DFT results

| crystal | symmetry | case | theory | remark | surface energy [J/m^2] |
|---|---|---|---|---|---|
| InCuSrS3 | P2_1/m, #11 | (010)-oriented surface, 7.8 Å thick | r2SCAN+D3(BJ)-ATM | - | 0.67 |
| Zr2NiZn3 | P63/mmc | (10-10) surface, 4.4 Å film | HSE | doubtful: it includes the strain energy of another functional's geometry | 1.57 |
| D022-Ni3Ti | - | (100)-oriented surface, 3.5 Å thick | TM | doubtful: it includes the strain energy of another functional's geometry | 2.96 |
| TiZrGe | I4/mmm, #139 | (001)-oriented surface, 7.4 Å thick | BEEF-vdW | doubtful: it includes the strain energy of another functional's geometry | 1.73 |
| WRuO5 | Pmma, #51 | (100)-oriented surface, 3.8 Å thick | rev-vdW-DF2 | doubtful: it includes the strain energy of another functional's geometry | 0.77 |
| Ca2Mn2P2N | C2/m | (010) surface, 5.5 Å film | GGA-PBEsol | - | 1.69 |
| In3Se2 | Fdd2 | (100) surface, 6.1 Å film | HSE | doubtful: it includes the strain energy of another functional's geometry | 0.16 |
| AlNiTi2 | I4/mmm, #139 | (100)-oriented surface, 6.2 Å thick | r²SCAN | - | 1.96 |
| UFe4Sn2 | P42/mnm | (100) surface, 10.6 Å film | PET-OMat-S (machine-learned potential) | - | 1.16 |
| In4GaAs3Sb2 | Cm | (010) surface, 4.4 Å film | PET-OMAD-S+D3(BJ) (machine-learned potential) | - | 0.64 |
| Pb2NaRbAs2 | P3m1, #156 | (11-20)-oriented surface, 6.4 Å thick | GGA-PBEsol | - | 0.36 |
| Sr2P2O7 | C2/m, #12 | (110)-oriented surface, 17.0 Å thick | GGA-PBEsol | - | 0.51 |
| Ti2NbHfO8 | Cmmm, #65 | (010)-oriented surface, 10.0 Å thick | AM05 | doubtful: it includes the strain energy of another functional's geometry | 0.65 |
| SnSrO3 | R-3c, #167 | (11-20)-oriented surface, 11.5 Å thick | rigid-ion Morse (force field) | doubtful | 1.70 |
| TaNb5Ru6 | Immm | (010) surface, 10.3 Å film | MACE-MPA-0 (machine-learned potential) | - | 2.46 |
| PdNbTi2 | P4/mmm, #123 | (110)-oriented surface, 6.7 Å thick | r2SCAN+SOC | doubtful: it includes the strain energy of another functional's geometry | 2.13 |
| Bi2In3Sr2 | C2/m, #12 | (100)-oriented surface, 5.6 Å thick | GGA-PBEsol | - | 0.45 |
| scheelite-type MoCaO4 | - | (101)-oriented surface, 14.2 Å thick | vdW-DF2 | doubtful: it includes the strain energy of another functional's geometry | 0.69 |
| La3Ag2Zn | P4/mmm | (110) surface, 7.9 Å film | PET-OMAD-S (machine-learned potential) | - | 0.73 |
| Au2Ag3Cu2 | Cmmm | (110) surface, 12.0 Å film | GGA-PBEsol | - | 1.30 |
| Mo2NbTa | Cmm2, #35 | (010)-oriented surface, 6.9 Å thick | rev-vdW-DF2 | doubtful: it includes the strain energy of another functional's geometry | 2.87 |
| Ni2YB2C | I4/mmm, #139 | (100)-oriented surface, 5.3 Å thick | DFT-LDA | doubtful: it includes the strain energy of another functional's geometry | 2.62 |
| Al5NiRu4 | P4/mmm, #123 | (110)-oriented surface, 8.4 Å thick | BEEF-vdW | doubtful: it includes the strain energy of another functional's geometry | 2.22 |
| AlInAsSb | P3m1, #156 | (11-20)-oriented surface, 6.5 Å thick | r²SCAN | - | 0.51 |